r²SCAN run on MgSiS3, sheet, two layers, turned 180°, S over S finished: density of electronic states g(E) within roughly 0.2 eV on either side of the Fermi level = 0.312 states/eV per atom
PBE run on Ag in C2/m finished: a-axis lattice constant = 4.117 Å, b-axis length = 4.174 Å, cell parameter along the c axis = 2.909 Å, mass density = 10.05 g/cm³, mean nearest-neighbor separation = 2.909 Å, lattice parameter β (conventional cell) = 134.5 deg [expt.: Ag (Fm-3m): density = 10.5 g/cm³ (bulk)]
rev-vdW-DF2 run on S2 Ta1, 2D form, 180°-twisted bilayer, S-on-Ta stacking finished: work function φ = 5.27 eV
PBEsol run on Hf1 O4 Si1 in I4₁md, no. 109 finished: calculated bandgap = 3.26 eV [expt.: Hf1 O4 Si1 (amorphous): band gap = 6.0 eV]
WC run on cubic perovskite MgRbF₃ in Pm3̄m, no. 221 finished: electron effective mass m* = 0.47 m_0
HSE06 run on Bi2 Te3, 2D form, bilayer, parallel stacking, Te over Bi finished: calculated bandgap = 1.04 eV
SCAN run on Se1 Te1 W1, 2D form, bilayer, one layer rotated by 180°, Te at the hollow site finished: calculated bandgap = 0.84 eV
PBEsol run on Pb1 Se1 Sn1 Te1 in P4/mmm, no. 123 finished: a-axis lattice constant = 4.406 Å, cell parameter along the c axis = 6.199 Å, mass density = 7.346 g/cm³, mean nearest-neighbor separation = 3.100 Å, Te–neighbour distance averaged over the 6 closest atoms = 3.110 Å
PBE+D3(BJ) run on Cr2 S2 Se1, 2D form (remark: doubtful: the cells may be in different spin or electronic states, so their differences needn't come from the stated change) finished: a-axis lattice constant = 3.527 Å, mean nearest-neighbor separation = 2.290 Å
revPBE run on Al4 Cu1 Nb1 Ru1 Ti1 in Pmm2, no. 25, (1,1) superlattice finished: density of electronic states g(E) within roughly 0.4 eV on either side of the Fermi level = 0.627 states/eV per atom
r2SCAN+D4 run on Ga1 Se1, 2D form finished: electron affinity (EA) = 3.62 eV
EAM (force field) run on Co1 Ni1 Pt2 in Pmmm, no. 47 finished: isotropic shear modulus μ (Hill approximation) = 60.90 GPa, Hill-averaged Young's modulus = 167.5 GPa, maximum zone-centre vibrational frequency of the computational cell = 245.0 cm-1, Voigt-Reuss-Hill Poisson ratio ν_VRH = 0.375, polycrystalline P-wave velocity = 4.294 km/s, polycrystalline shear wave velocity = 1.919 km/s
PBE+D3(BJ) run on S1 Se1 W1 in P6̄m2, no. 187, (4,4) superlattice finished: volume per atom = 18.6 Å^3/atom
HSE06+D3(BJ) run on Ga1 S1, 2D form, bilayer, one layer rotated by 180°, S at the hollow site finished: electron affinity (EA) = 3.61 eV
PET-OMat-S (machine-learned potential) run on Ni1 Ru2 in P3̄m1, no. 164 finished: formation energy per atom = 0.15 eV atom⁻¹
rev-vdW-DF2 run on ordered Sn₀.₂₅Ge₀.₇₅S₀.₅Se₀.₅ in Pm, no. 6 finished: Se–neighbour distance averaged over the 3 closest atoms = 2.639 Å
PBE run on Al2SbAs in P-4m2, 1 + 1 superlattice finished: formation energy per atom = -0.29 eV atom⁻¹
PBE+D3(BJ) run on AlVSe2S2 in P2/m, 2 + 2 superlattice finished: density of electronic states g(E) within roughly 0.4 eV on either side of the Fermi level = 0.462 states/eV per atom, near-EF spin polarization = 25.52 %, largest local spin magnetic moment μ_spin = 0.417 μ_B
PBE+rVV10L run on PtSe2, sheet, two layers, turned 180°, Se over Se finished: VBM depth below vacuum = 5.38 eV
PBE+D3(BJ) run on S1 Te1 W1 in R3m, no. 160 finished: formation energy per atom = -0.45 eV atom⁻¹
PBEsol run on ordered Hf₀.₅Zr₀.₅N in P6̄m2, no. 187 finished: a-axis lattice constant = 3.142 Å, cell parameter along the c axis = 5.413 Å, mass density = 10.69 g/cm³, mean nearest-neighbor separation = 2.256 Å, Hf–neighbour distance averaged over the 6 closest atoms = 2.250 Å
revTPSS run on Bi1 Li1 S2 in P4/mmm, no. 123 finished: calculated bandgap = 0.00 eV
LDA run on Ag1 Au1 Li2 O4 Pd2 in Pmm2, no. 25, (2,2) superlattice (remark: doubtful: the gap is so narrow that the bands may be inverted) finished: electron effective mass m* = 0.83 m_0
r²SCAN run on ordered YAuSn₀.₅Ge₀.₅ in P3m1, no. 156, (2,2) superlattice (remark: doubtful) finished: density of electronic states g(E) within roughly 0.4 eV on either side of the Fermi level = 0.145 states/eV per atom